Simulation summary

At the rev-vdW-DF2 level, breakdown of SiH2CH3 already adsorbed on Si/Ti-terminated Ti5Si3(0001) into CH3* and SiH2* (remark: not checked against measurements; the program warned about an electronic state) shows a reaction energy relative to isolated adsorbed species, without coadsorbate interactions of -0.19 eV. At the PBEsol ΔSCF on r²SCAN+rVV10 geometries level, an N atom (in C6H20N4Ta; bonded to 2 C and Ta; accepting an H bond from O) of the adsorbed product of the step O-Ta(NMe2)4* + NH3 → O-Ta(NH2)(NMe2)3* + HNMe2 (earlier: Ta(NMe2)5 binds at O-H and loses NMe2 as HNMe2) on α-cristobalite SiO2(101) with 4.9 Q³ silanols/nm² (at a coverage of 0.61/nm²) (remark: not checked against measurements; the product may have lower forms) shows a N 1s core-level shift referenced to N with 2 C neighbours and one Ta neighbour in Ta(NMe2)5 vapour, averaged over 5 such atoms of 1.27 eV. At the RPBE//rev-vdW-DF2 level, the reaction AlI3* → AlI2* + I* on Al/Ni-terminated NiAl(110) precovered with 1.2 iPr-dad per nm² (1.64 nm² cell, iPr-dad: 1,4-diisopropyl-1,4-diazabutadiene) (remark: an adsorbed state may be short-lived; an earlier saddle may be higher) shows a transition-state energy relative to the adsorbed reactant of 0.16 eV. According to HISS, F on O's site in alpha-Al2O3 (R-3c) (net spin 1 μB at charge 0 and 0 μB at charge -1) (remark: one charge is never the lowest (negative U); it has rearranged away from the named sites; such values missed their lab check) has a lattice relaxation energy in charge state 0, starting from the relaxed structure of charge state -1 of 2.87 eV and a lattice relaxation energy in charge state -1, starting from the relaxed structure of charge state 0 of 2.15 eV. According to PBEsol on r²SCAN geometries, Y diffusing by the vacancy mechanism in vanadium aluminum carbide (P63/mmc) (substituting for Al, as a complex with a vacant Al site) (remark: the same calculation in r2SCAN missed its lab check; an upper bound; diffusion in real samples may be far faster) has an activation energy of diffusion with equilibrium vacancies, referenced to bulk Al of 3.41 eV. According to HSE06, the Ag–N complex (Ag_{Zn}–N_{O}) in wurtzite zinc oxide (charge -1, spin 1/2, about C3v symmetry, nucleus: N with 3 Zn at 1.92 Å and 1 Ag at 2.14 Å, part of the defect and with the most spin) has a p-projected spin magnetization within the atom's PAW sphere of 0.382 electrons. At the r2SCAN level, BN (P63mc) (wurtzite structure, in tension along [10-10], other stresses relaxed) shows a volumetric strain at a tensile strain of 1% of 0.8 %, a volumetric strain at a tensile strain of 2.5% of 2.1 %, a volumetric strain at a tensile strain of 5% of 4.2 %, a volumetric strain at a tensile strain of 7.5% of 6.4 %, a volumetric strain at a tensile strain of 8.8% of 7.4 % and a volumetric strain at a tensile strain of 10% of 8.5 %. At the PBEsol on r²SCAN geometries level, cobalt interstitial in hydrogenated SiCN glass, 21 at.% hydrogen (ensemble mean over amorphous models, lowest-energy site in each) (remark: not checked against measurements; the glass is a bond-switching model; the guest binds to a flaw of the glass in some cells; this method may prefer other sites; inside a band) shows a (+3/+2) defect level above the top of the valence band of -0.50 eV and a (+2/+1) defect level above the top of the valence band of -0.21 eV. According to rev-vdW-DF2, an ordered monolayer of the phosphonic acid C6H7O3P (R-PO(OH)2 → RPO3H* + ½ H2, R = phenyl) on clean ZrN(100) surface (grafting density 4.77 molecules/nm², 2 per simulation cell) (remark: this kind of calculation missed its lab check) has a SAM thickness (uncoated surface's top atom to molecules' top atom, H atoms excluded) of 7.0 angstrom. At the r²SCAN+rVV10 + harmonic transition-state theory on rescaled rev-vdW-DF2 geometries and vibrations level, hydrogen in-diffusion at the stepped Rh(211) surface (most weakly bound H of a 15.5 atoms/nm² adlayer (11 per cell), others left on the surface, from its most stable surface site to the most stable site up to 2.15 Å deep, no tunneling) (remark: not checked against measurements; the slab may have a lower magnetic state) shows a decadic logarithm of the 200 °C rate coefficient in s⁻¹ of 4.7, a decadic logarithm of the 300 °C rate coefficient in s⁻¹ of 6.2 and a decadic logarithm of the 400 °C rate coefficient in s⁻¹ of 7.2. At the r²SCAN on HSE06 geometries level, Sn on Ga's site next to a vacancy of Ga in β-Ga2O3 (C2/m) (charge 0, spin 1, on the Ga site with 4 O at a mean 1.84 Å and the Ga site with 4 O at a mean 1.84 Å, about C2h symmetry, nucleus: Ga with 6 O at 1.92 to 2.08 Å, 1.98 Å from the atom with the most spin, mean of 4 alike) (remark: the isotropic part lacks core polarization; in a test radical the isotropic part was over 25% off the all-electron value) shows an isotropic hf interaction constant a of ⁶⁹Ga of -44.4 MHz and a ⁶⁹Ga anisotropic hyperfine parameter b (A∥ = a + 2b) of -0.34 MHz. According to rev-vdW-DF2, solid Al(C8H11N2)2(Me) (C8H11N2 has SMILES CC(C)N=Cc1ccc[n-]1) (molecular crystal, SG P21/c, 8 f.u./primitive cell) has a density of 1.199 g/cm3 and a lattice parameter along the unique axis of 9.255 angstrom. At the PBEsol level, the band of the Si-H stretch of SiH bonded to Si (one mode per cell) at the reacting site after the step Si2H5* → SiH* + SiH4(g) (at two bonded surface atoms (Si-Si2H5 and Si-H)) on otherwise H-terminated Si(110) (cell area 1.3 nm²) (remark: not checked against measurements; the product may have lower forms) shows an IR intensity per cell from the dynamic dipole normal to the surface of 1.8 km/mol. At the r²SCAN+rVV10 level, PH3 adsorbed on Co(0001) bearing a monolayer H overlayer in fcc hollows (molecular adsorbate, areal density 1.19 nm⁻²) shows a sum of the net atomic Bader charges over the adsorbate of 0.21 e, a Δφ upon adsorption of -0.90 eV and a magnitude of the net Hirshfeld spin moment on the adsorbate of 0.00 μB. At the harmonic transition-state theory on RPBE//rev-vdW-DF2 level, RuO4* → RuO3* + O* over RuSi(110) in the CsCl structure type, Ru/Si-terminated, carrying 7.2 CH3/nm² (surface cell area 0.97 nm²) (remark: the surface itself rearranges; an adsorbed state may be short-lived; no saddle, and the path may rise further; may be too fast, as any rise to the separated fragments isn't counted) shows a log₁₀ of the forward rate constant kf (s⁻¹) at 200 °C of 9.2, a log₁₀ of the forward rate constant kf (s⁻¹) at 300 °C of 9.8 and a log₁₀ of the forward rate constant kf (s⁻¹) at 400 °C of 10.2. According to HSE06, V_O near the a-ZrO2/a-SiO2 interface (at a depth of 0.6 Å in amorphous ZrO2 from interface 2, with 1 Si and 2 Zr nearest neighbors) (remark: one site in one model; the glass itself may hold the carrier; the defect moves or rebonds away from this site; includes a wider rearrangement of the stack; a lower structure may be missing; this method missed its lab check; includes rebonding) has a ΔQ = (Σ mi ΔR_i²)^½ between charge states +2 and 0 of 31.2 amu^½ Å. At the harmonic transition-state theory on RPBE//rev-vdW-DF2 level, the reaction WH2Cp2* + O* → WH2(Cp)* + cyclo[CH(O)CHCHCHCH]* on W(110) (remark: an adsorbate's ring lies on the surface, and has nearly left its metal; the saddle is only one stage's, and another may be higher; a lower path, on which other bonds change too, may exist; DFT didn't follow the whole path) shows a log10(kf/s⁻¹) at 200 °C, per site at unit coverages of -11.2, a log10(kf/s⁻¹) at 300 °C, per site at unit coverages of -7.1 and a log10(kf/s⁻¹) at 400 °C, per site at unit coverages of -4.2. According to PBEsol ΔSCF on r²SCAN+rVV10 geometries, a Si atom (in SiH3; bonded to 3 H, and to O of the surface) of the adsorbed product of the step O-H* + SiH3(NiPr2) → O-SiH3* + HNiPr2 on hydroxylated anatase TiO2(001), with 4.7 terminal OH per nm² (coverage 0.78 per nm²) (remark: its lab check passed, but had no case like this; the real surface's full reconstruction is left out; the product may have lower forms) has a Si 2p3/2 binding energy (referenced to the vacuum level of the adsorbate-free surface, calibrated to one measured line) of 106.59 eV. At the HSE06 level, an O vacancy–NH complex near the amorphous SiO2/amorphous InGaZnO4 interface (model 2) (1.3 Å into the a-InGaZnO4 from interface 2) (remark: one site in one model; one charge is only metastable; the glass itself may hold the carrier; the passivant doesn't stay bonded at the defect; the defect moves or rebonds away from this site; a nearby site is lower; a lower state of another sort isn't counted; includes a wider rearrangement of the stack; an unsure charge correction; this method missed its lab check) shows a trap energy ET − EV for the +4/+3 transition, with respect to the a-InGaZnO4 valence band of 3.34 eV. At the binary-encounter-Bethe (BEB) theory on G0W0 levels//ωB97X-D3(BJ) level, gaseous SiF4(NHMe2) (name: (dimethylamine)tetrafluorosilicon) (remark: this method missed its lab check) shows a maximum total electron-impact ionization cross section of 14.6 Å². According to PBEsol, tetragonal P42/nmc Hf0.5Zr0.5O2 co-doped with Al on 6.25% of cation sites and H on 3.12% of anion sites (stress-free, Hf15Zr15Al2O62H2 SQS supercell, one configuration) (remark: the same calculation in r2SCAN+rVV10 missed its lab check; the tetragonal cell is distorted, and is tetragonal only on average; the cell is held, and may deform if free; linear only in small fields; functionals disagree widely) has a tr(ε^S)/3 (static, relative) of 27.8, a lowest principal clamped static permittivity ε^S of 19.3, a median principal value of the static relative permittivity tensor, constant strain of 25.9 and a highest principal component of the static clamped-strain permittivity of 38.3. At the r2SCAN level, the Fe–F complex (Fe_{Ga}–F_{i}) in hexagonal gallium nitride (total magnetic moment 3 μB for q = +1 and 4 μB for q = 0, metastable configuration at q = 0) (remark: the same atoms are lower as another defect; may be a broken-symmetry spin state; the pair isn't bound at some charges; such energies were too low in their lab check) shows a vertical photoluminescence energy for electron capture at charge +1 of 1.49 eV and an optical ionization energy (vertical) for hole detrapping from charge +1 of 0.87 eV. At the r²SCAN+rVV10 level, the etch step (*Ge)(*GeH)(*Si)SiH → the surface without it + SiH2(g) (SiH2 leaving, with its neighbour's H) on hydrogen-passivated Si0.5Ge0.5(100)-2×1 surface with a single H bonded to every dimer atom (at the Si that starts bonded to H at 1.49, Si at 2.36, Ge at 2.40 and Ge at 2.45 Å, whose 2.40 Å bond breaks, whose 2.36 Å bond breaks, whose 2.45 Å bond breaks, 1.22 nm² cell) (remark: one random arrangement of the alloy; the saddle covers only part of the step) shows a zero-point contribution to the activation barrier of -0.06 eV. According to PBEsol (partly with r²SCAN force constants) + T-matrix, a Fe interstitial (Fe_{i}) in 4H-silicon carbide (polytype 4H, total charge Q = +2) (remark: not checked against measurements; the defect's scattering is probably a little low; a charged defect's resonance can depend on the cell's size) has a f_res,min from the phonon scattering phase shifts, sharp or broad resonance of 9.3 THz. According to G0W0@ωB97X-D3(BJ)//ωB97X-D3(BJ), gaseous CrO2Cl (name: chlorodioxochromium) (remark: not checked against measurements) has an electron binding energy of occupied level 1, numbered downward from the highest with degenerate levels taken together of 11.3 eV, an electron binding energy of occupied level 2, numbered downward from the highest with degenerate levels taken together of 12.1 eV, an electron binding energy of occupied level 3, numbered downward from the highest with degenerate levels taken together of 12.2 eV, an electron binding energy of occupied level 4, numbered downward from the highest with degenerate levels taken together of 12.7 eV, an electron binding energy of occupied level 5, numbered downward from the highest with degenerate levels taken together of 12.8 eV and an electron binding energy of occupied level 6, numbered downward from the highest with degenerate levels taken together of 12.9 eV. According to ωB97X-D3(BJ), gaseous Y(NH2)(OEt)2⁻ (doublet, anion of: amidodiethoxoyttrium) has a vibrational zero-point energy of 4.400 eV. At the B3LYP-D4/C-PCM with no outer waters level, the aqueous [Cu(C9H6NO)(H2O)4]⁺ ion (octahedral, doublet, ligand bound by 1 phenolic O and 1 ring N; ligand, in any protonation state: 8-hydroxyquinolinate) shows a bond distance d(O–H) for the H with the most positive atomic charge of 0.972 angstrom, a zero-point vibrational energy of 593.9 kJ mol⁻¹ and a CN_Cu of 6. According to r²SCAN-D4/SMD//B3LYP-D4, the aqueous reaction [BF3(OSiH3)]⁻ + H2O → [BF3(OH)]⁻ + SiH3(OH) (1 mol dm⁻³ in pure water, undissociated forms, no explicit solvent) (remark: checked against only a few measurements) has a ΔG of reaction (25 °C) of 3.6 kJ mol⁻¹. According to ωB97M-V/SMD//B3LYP-D4, the aqueous cleavage of the In-N bond of In(NH2)2(NH3)-NHIn(NH2)2(NH3) (a cluster model of InN) by F⁻ (3 further explicit waters, etchant at 1 mol/L, a path on which the metal first binds the new group) (remark: this method missed its lab check; the change with temperature is unreliable; the metal has fewer neighbors than in many solids, so may react far more easily than its film; the metal may hold too few waters; ωB97M-V's barriers on metals are below measured ones; forms with a further bridge, which can be much lower, were left out) has a Gibbs free energy of activation ΔG‡ at 80 °C for the greatest climb from the reactants or any previously reached minimum of 42.7 kJ mol⁻¹ and a lg(k/s⁻¹) per bond from Eyring theory at 80 °C and c(etchant) = 1 mol/L of 6.5. According to ωB97X-D3(BJ), the reactant complex of the gas-phase oxidative addition Ru(cod)(CO)2 + SiH2Cl2 → Ru(SiH2Cl)(cod)Cl(CO)2 (singlet; cod: 1,5-cyclooctadiene) has a molar entropy at 298 K and 1 bar referenced to the isolated reactants of -182.6 J/(mol K) and a q_Hirshfeld (first reactant fragment) of -0.04 e. At the binary-encounter-Bethe (BEB) theory on G0W0 levels//ωB97X-D3(BJ) level, gaseous Ti(C5Me5) (name: (pentamethylcyclopentadienyl)titanium) (remark: not checked against measurements; a ground state's spin is unsure) shows a total electron-impact ionization cross section at 50 eV of 31.0 Å², a total electron-impact ionization cross section at 70 eV of 32.1 Å², a total electron-impact ionization cross section at 100 eV of 30.8 Å², a total electron-impact ionization cross section at 200 eV of 24.0 Å², a total electron-impact ionization cross section at 500 eV of 14.0 Å² and a total electron-impact ionization cross section at 1000 eV of 8.45 Å². According to ωB97M-V/SMD//B3LYP-D4, the second transition state in the aqueous cleavage of the Si-Si bond of SiF-Si at a corner of a ten-atom cage cut from silicon and capped with H, as on a (111) face (a cluster model of silicon) by F⁻ with NH4⁺ (3 further explicit waters, etchant at 1 mol/L, its parts already together, associative path; at this point: Si-O forms and Si-Si breaks) has a q_IAO(central Si) of 1.16 e, an IAO atomic charge on the departing Si atom of -0.34 e and a Wiberg index of the developing Si···O bond of 0.04.